Computed values

| Formula | Space group | Functional | Shear elastic modulus [GPa] | Young's modulus (Y) [GPa] |
|---|---|---|---|---|
| monoclinic As$_3$Ga$_2$In | Cc | r²SCAN+rVV10 | 40 | 100 |
| CsNb6Te8 | P-3 | r²SCAN+rVV10 | 44 | 110 |
| triclinic ordered Mg$_2$In$_{2.5}$Ga$_{0.5}$ | P$\bar{1}$ | r²SCAN+rVV10 | 16 | 44 |
| rhombohedral ordered Mg$_{0.5}$Zn$_{0.5}$Te$_{0.5}$Se$_{0.5}$ | R3m | r²SCAN | 20 | 54 |
| orthorhombic Na$_5$O$_4$Y | Pmmn | r²SCAN+rVV10 | 23 | 60 |
| hexagonal Cr$_3$Li$_2$O$_8$Sb | P6$_3$mc | r²SCAN+U | 89 | 227 |
| monoclinic B$_3$Li$_3$Nd$_2$O$_9$ | P2$_1$/c | r²SCAN | 46 | 120 |
| orthorhombic AlO$_2$Rb | Pbca | r²SCAN | 43 | 108 |